DFT results

[DFT-r2SCAN] GaPd6W (P4/mmm): W 5d projected DOS at the Fermi level (states/eV per W atom) = 1.83, Pd 4d projected DOS at the Fermi level (states/eV per Pd atom) = 0.25, Ga 4s projected DOS at the Fermi level (states/eV per Ga atom) = 0.025, Ga 4p projected DOS at the Fermi level (states/eV per Ga atom) = 0.45
[DFT-r2SCAN] AuGa (Pnma): Im ε_inter at ħω = 0.5 eV = 60, Im ε_inter at ħω = 0.75 eV = 47, Im ε_inter at ħω = 1 eV = 46, Im ε_inter at ħω = 1.25 eV = 42, Im ε_inter at ħω = 1.5 eV = 48, Im ε_inter at ħω = 2 eV = 32
[r2SCAN+rVV10] GeI6Sn2 (P-31m): 5s orbital population per Sn atom (occupied states) = 2.0, occupied Sn 5s band center relative to the valence band maximum = -5.40 eV, 5p orbital population per Sn atom (occupied states) = 1.7, 4s orbital population per Ge atom (occupied states) = 2.0, occupied Ge 4s band center relative to the valence band maximum = -6.77 eV, 4p orbital population per Ge atom (occupied states) = 1.8
[DFT-r2SCAN] Al4La5Mg4 (I4/m): volume = 27.9 Å³/atom